Simulation summary

- diamond-cubic germanium, Mn in an interstitial position (Mn_i): r2SCAN with HSE06 band edges (remark: an unsure finite-size correction; a lower state may be missing; a charge may not be stable; such peaks were too low in GaN; this method missed its lab check on levels) Eem (radiative e⁻ capture, initial charge +2) 0.40 eV
- α-Si3N4 in P31c, P on N's site, on the 6c site with 3 Si neighbours at a mean 1.73 Å: r2SCAN with HSE06 band edges (remark: such peaks were too low in GaN) luminescence band maximum for radiative capture of a hole by the defect with charge -2 3.22 eV
- HfO2 in Pca21, Ta on Hf's site: r2SCAN with HSE06 band edges (remark: such peaks were too low in GaN; this method missed its lab check on levels) luminescence band maximum for radiative capture of a hole by the defect with charge 0 3.71 eV
- ferroelectric lithium tantalate in R3c, no. 161, Ti dopant on a Li site (Ti_Li): r2SCAN with HSE06 band edges (remark: such peaks were too low in GaN; this method missed its lab check on levels) luminescence band maximum for radiative capture of a hole by the defect with charge +2 2.87 eV